Simulation summary

| crystal | space group | system | functional | result |
|---|---|---|---|---|
| monoclinic zirconium cobalt nickel silicide (Zr2CoNiSi2) | C2/m, No. 12 | +1.5% [100] uniaxial strain | r2SCAN meta-GGA | first-shell Co bond distance (max.) 2.544 Å; average transverse strain -0.313 % |
| TiTaCo | Fmmm | +3% biaxial strain in the (010) plane | r2SCAN meta-GGA | first-shell Co bond distance (max.) 2.626 Å; εzz (z normal to the (010) plane) -3.657 % |
| monoclinic intermetallic Sc2Fe2CoAl | C2/m, No. 12 | (100)-plane biaxial strain: +2% | DFT (PBEsol) | first-shell Co bond distance (max.) 2.500 Å; εzz (z normal to the (100) plane) -2.231 % |
| ZrCoNiZn | F222 | +3% biaxial strain in the (110) plane | r2SCAN meta-GGA | first-shell Co bond distance (max.) 2.652 Å; εzz (z normal to the (110) plane) -2.389 % |